Simulation summary

When silicon at the hafnium position complexed with interstitial copper in monoclinic HfO<sub>2</sub> (P2<sub>1</sub>/c, No. 14) (charge 0, spin 1/2, about C1 symmetry, nucleus: Hf with 7 O at 2.04 to 2.24 Å, 5.13 Å from the atom with the most spin) is calculated with PBEsol on HSE06 geometries, the net spin within the atom's Voronoi cell is 0.007 electrons.
When phosphorus at the silicon position complexed with vanadium at the silicon position in 4H-SiC (4H polytype, charge 0, spin 1, on the quasi-cubic site of Si and the quasi-cubic site of Si, about C1 symmetry, nucleus: Si with 4 C at 1.85 to 1.90 Å, 3.09 Å from the atom with the most spin) is calculated with DD-PBE0 on HSE06 geometries, the net spin within the atom's Voronoi cell is 0.010 electrons.
When sulfur at the oxygen position complexed with sulfur at the oxygen position in low quartz (SiO<sub>2</sub>) (charge +1, spin 1/2, about C2 symmetry, nucleus: Si with 3 O at 1.59 to 1.60 Å and 1 S at 2.15 Å, 2.15 Å from the atom with the most spin, mean of 2 alike) is calculated with r²SCAN on HSE06 geometries, the net spin within the atom's Voronoi cell is 0.010 electrons.
When interstitial copper in diamond cubic Si (charge 0, spin 1/2, about Td symmetry, nucleus: Si with 4 Si at 2.36 Å, 7.09 Å from the atom with the most spin, mean of 4 alike) is calculated with HSE06 (remark: probably depends on the cell's size), the net spin within the atom's Voronoi cell is 0.002 electrons and the N<sub>s</sub>↑ − N<sub>s</sub>↓ in the atom's PAW sphere is 0.001 electrons.
When cadmium at the silicon position in beta-Si<sub>3</sub>N<sub>4</sub> (P6<sub>3</sub>/m, No. 176) (charge -1, spin 1/2, about Cs symmetry, nucleus: Si with 4 N at 1.73 to 1.74 Å, 3.3 Å from the atom with the most spin, mean of 2 alike) is calculated with DD-PBE0 on HSE06 geometries, the net spin within the atom's Voronoi cell is -0.001 electrons.
We ran PBEsol on HSE06 geometries on niobium at the zirconium position complexed with strontium at the zirconium position in baddeleyite (ZrO<sub>2</sub>) (charge 0, spin 1/2, about C1 symmetry, nucleus: Sr with 7 O at 2.34 to 2.47 Å, part of the defect, 2.38 Å from the atom with the most spin) (remark: this charge is never the stable one) and found that its net spin within the atom's Voronoi cell is 0.018 electrons.
We ran r²SCAN on HSE06 geometries on Al on Ga's site next to Mn on Ga's site in wurtzite GaN (P63mc) (charge 0, spin 2, about Cs symmetry, nucleus: Ga with 4 N at 1.95 Å, 3.18 Å from the atom with the most spin, mean of 2 alike) and found that its net spin within the atom's Voronoi cell is 0.010 electrons.
We ran DD-PBE0 on HSE06 geometries on nickel at the silicon position in zinc-blende Si<sub>0.5</sub>Ge<sub>0.5</sub> (an ordered alloy, charge -1, spin 1/2, about Cs symmetry, nucleus: Ge with 1 Ni at 2.35 Å and 3 Si at 2.39 to 2.44 Å, 2.35 Å from the atom with the most spin, mean of 2 alike) (remark: not the lowest state that a search found; not HSE06's ground state) and found that its net spin within the atom's Voronoi cell is 0.089 electrons.
We ran HSE06 on manganese at the hafnium position in ordered Hf<sub>0.5</sub>Zr<sub>0.5</sub>O<sub>2</sub> (Pc, No. 7) (polar orthorhombic phase, Hf and Zr in alternate (001) planes, charge 0, spin 3/2, about C1 symmetry, nucleus: Mn with 6 O at 1.85 to 2.06 Å, part of the defect and with the most spin) and found that its net spin within the atom's Voronoi cell is 3.084 electrons, its N<sub>s</sub>↑ − N<sub>s</sub>↓ in the atom's PAW sphere is 0.019 electrons, its atomic p spin population ρ<sub>p</sub> (PAW sphere) is 0.030 electrons and its d-orbital spin population in the atom's PAW sphere is 3.028 electrons.
We ran r²SCAN on HSE06 geometries on titanium at the magnesium position complexed with interstitial hydrogen in B1 MgO (charge 0, spin 1/2, about Cs symmetry, nucleus: Ti with 1 H at 1.62 Å and 6 O at 2.15 to 2.18 Å, part of the defect and with the most spin) and found that its net spin within the atom's Voronoi cell is 0.887 electrons.
When hafnium at the lanthanum position complexed with strontium at the lanthanum position in hexagonal La<sub>2</sub>O<sub>3</sub> (charge +1, spin 1/2, about C1 symmetry, nucleus: La with 7 O at 2.33 to 2.75 Å, 2.66 Å from the atom with the most spin) is calculated with DD-PBE0 on HSE06 geometries (remark: a lower, rearranged state exists), the net spin within the atom's Voronoi cell is 0.008 electrons.
When In on P's site in zinc-blende InP (F-43m) (charge +2, spin 1, about C3v symmetry, nucleus: P with 4 In at 2.54 to 2.59 Å, 3.99 Å from the atom with the most spin, mean of 3 alike) is calculated with PBEsol on HSE06 geometries (remark: the ground state is unsure), the net spin within the atom's Voronoi cell is 0.045 electrons.
When hafnium at the aluminum position complexed with magnesium at the aluminum position in sapphire (Al<sub>2</sub>O<sub>3</sub>) (charge +1, spin 1/2, about C1 symmetry, nucleus: Hf with 6 O at 1.97 to 2.14 Å, part of the defect, 4.34 Å from the atom with the most spin) is calculated with DD-PBE0 on HSE06 geometries, the net spin within the atom's Voronoi cell is 0.000 electrons.
When arsenic at the germanium position complexed with silicon at the germanium position in rutile GeO<sub>2</sub> (P4<sub>2</sub>/mnm, No. 136) (charge 0, spin 1/2, about C2v symmetry, nucleus: Ge with 6 O at 1.87 to 1.92 Å, 2.93 Å from the atom with the most spin) is calculated with HSE06 (remark: this charge is never the stable one), the net spin within the atom's Voronoi cell is 0.007 electrons, the N<sub>s</sub>↑ − N<sub>s</sub>↓ in the atom's PAW sphere is 0.006 electrons, the atomic p spin population ρ<sub>p</sub> (PAW sphere) is -0.001 electrons and the d-orbital spin population in the atom's PAW sphere is 0.002 electrons.
When Ca on Y's site in cubic Y2O3 (Ia-3) (charge 0, spin 1/2, on the Y site with 6 O at a mean 2.28 Å, about C1 symmetry, nucleus: Y with 6 O at 2.22 to 2.31 Å, 2.3 Å from the atom with the most spin) is calculated with r²SCAN on HSE06 geometries (remark: a lower, rearranged state exists), the net spin within the atom's Voronoi cell is -0.011 electrons.
We ran DD-PBE0 on HSE06 geometries on osmium at the titanium position in rutile (TiO<sub>2</sub>) (charge -1, spin 1/2, about C2h symmetry, nucleus: Ti with 6 O at 1.87 to 2.05 Å, 2.84 Å from the atom with the most spin, mean of 2 alike) and found that its net spin within the atom's Voronoi cell is -0.007 electrons.